First-principles data

At the r2SCAN on r2SCAN+rVV10 geometries level, an F atom (bonded to C, and to Ru of the surface; F-C 1.48 Å, F-surface Ru 2.24 Å) of intact adsorbed hexafluorobutadiene on clean (0001) surface of ruthenium (coverage = 0.99/nm2) shows a Bader charge on F in the ground state of -0.62 e, a F Bader charge (core-hole state, incl. hole charge) of 0.00 e and an increase in the adsorbate's Bader electron population with the core hole (an overestimate of the charge transfer) of 0.61.

At the rev-vdW-DF2 level, the RhF₆/HCOOH process for Rh, RhF₆(g) + 3 HCOOH(g) → Rh(s) + 3 CO₂(g) + 6 HF(g) (remark: this method missed its lab check, putting depositions too far uphill) shows a ΔE_elec of reaction of -7.25 eV, a Gibbs free energy of reaction at 200 °C and 1 bar partial pressure of each gas of -10.59 eV, a Gibbs free energy of reaction at 300 °C and 1 bar partial pressure of each gas of -11.24 eV and a Gibbs free energy of reaction at 400 °C and 1 bar partial pressure of each gas of -11.90 eV.